Simulation summary

[r²SCAN] CaBiO3 (R3), at 300 K: lattice thermal conductivity κ_L = 3.8 W m-1 K-1, κ_L (isotopically pure) = 3.8 W m-1 K-1, κ_lat (grain size 100 nm) = 2.5 W m-1 K-1, lattice thermal diffusivity = 1.6 mm²/s, isochoric volumetric heat capacity = 2.34 MJ/(m³ K), heat-capacity-weighted anharmonic phonon linewidth as a percentage of frequency = 2.9
[r2SCAN+rVV10] Ba2GaSbS5 (Pnma), at 300 K: lattice thermal conductivity κ_L = 1.5 W m-1 K-1, κ_L (isotopically pure) = 1.5 W m-1 K-1, κ_lat (grain size 100 nm) = 1.0 W m-1 K-1, lattice thermal diffusivity = 1.0 mm²/s, isochoric volumetric heat capacity = 1.44 MJ/(m³ K), heat-capacity-weighted anharmonic phonon linewidth as a percentage of frequency = 2.8
[r²SCAN] LaPS (Pnma), T = 600 K: κ_lat (a axis) = 2.5 W m-1 K-1, lattice thermal conductivity along the b axis = 3.6 W m-1 K-1, lattice thermal conductivity κ_l in the c direction = 1.5 W m-1 K-1
[r²SCAN] hexagonal gadolinium oxide (P-3m1), T = 300 K: lattice thermal conductivity κ_L = 5.0 W m-1 K-1, κ_L (isotopically pure) = 5.0 W m-1 K-1, κ_lat (grain size 100 nm) = 3.8 W m-1 K-1, lattice thermal diffusivity = 2.1 mm²/s, isochoric volumetric heat capacity = 2.43 MJ/(m³ K), heat-capacity-weighted anharmonic phonon linewidth as a percentage of frequency = 3.2 [lab value: Gd2O3 (Ia-3): thermal conductivity = 0.1 W/(cm K)]
[r²SCAN] ordered Ba0.5Sr0.5Si2 (Pnma), T = 300 K: κ_lat (a axis) = 0.93 W m-1 K-1, lattice thermal conductivity along the b axis = 1.2 W m-1 K-1, lattice thermal conductivity κ_l in the c direction = 0.91 W m-1 K-1
[r²SCAN] Sr2ErRuO6 (P21/c), at 300 K: lattice thermal conductivity κ_L = 3.3 W m-1 K-1, κ_L (isotopically pure) = 3.4 W m-1 K-1, κ_lat (grain size 100 nm) = 2.6 W m-1 K-1, lattice thermal diffusivity = 1.3 mm²/s, isochoric volumetric heat capacity = 2.50 MJ/(m³ K), heat-capacity-weighted anharmonic phonon linewidth as a percentage of frequency = 2.7
[r²SCAN] tsumgallite (gallium oxyhydroxide), T = 300 K: lattice thermal conductivity κ_L = 12 W m-1 K-1, κ_L (isotopically pure) = 12 W m-1 K-1, κ_lat (grain size 100 nm) = 7.8 W m-1 K-1, lattice thermal diffusivity = 4.0 mm²/s, isochoric volumetric heat capacity = 2.99 MJ/(m³ K), heat-capacity-weighted anharmonic phonon linewidth as a percentage of frequency = 1.8
[r²SCAN] Zn2TeO5 (C2/c), at 600 K: lattice thermal conductivity κ_L = 2.0 W m-1 K-1, κ_L (isotopically pure) = 2.0 W m-1 K-1, κ_lat (grain size 100 nm) = 1.8 W m-1 K-1, lattice thermal diffusivity = 0.57 mm²/s, isochoric volumetric heat capacity = 3.43 MJ/(m³ K), heat-capacity-weighted anharmonic phonon linewidth as a percentage of frequency = 6.7
[r²SCAN] Al5Co2 (P63/mmc), T = 600 K (remark: metallic, and in good metals electrons carry most of the heat; the lattice part leaves out scattering by electrons, so may be too high): κ_lat (a axis) = 3.5 W m-1 K-1, lattice thermal conductivity along the b axis = 3.5 W m-1 K-1, lattice thermal conductivity κ_l in the c direction = 4.3 W m-1 K-1
[r²SCAN] NbO6TaZn (P21212), T = 600 K: κ_lat (a axis) = 2.9 W m-1 K-1, lattice thermal conductivity along the b axis = 1.9 W m-1 K-1, lattice thermal conductivity κ_l in the c direction = 2.0 W m-1 K-1
[r²SCAN] AlBCaO4 (Ccc2), T = 600 K: κ_lat (a axis) = 2.1 W m-1 K-1, lattice thermal conductivity along the b axis = 1.6 W m-1 K-1, lattice thermal conductivity κ_l in the c direction = 2.8 W m-1 K-1
[r2SCAN+U] O6SbScV (C2/c), T = 600 K: lattice thermal conductivity κ_L = 3.2 W m-1 K-1, κ_L (isotopically pure) = 3.2 W m-1 K-1, κ_lat (grain size 100 nm) = 2.7 W m-1 K-1, lattice thermal diffusivity = 0.96 mm²/s, isochoric volumetric heat capacity = 3.37 MJ/(m³ K), heat-capacity-weighted anharmonic phonon linewidth as a percentage of frequency = 4.6